Simulation summary

a-InGaZnO4 containing one V_O (cooling rate = 270 K/ps), mean over 3 sites with 1 In + 2 Ga around the O site, Fermi level at the conduction band minimum, against ½O2 | HSE06 (remark: a learned potential made the glass; not checked against measurements) | energy required to form the defect in charge state +2: 2.92 eV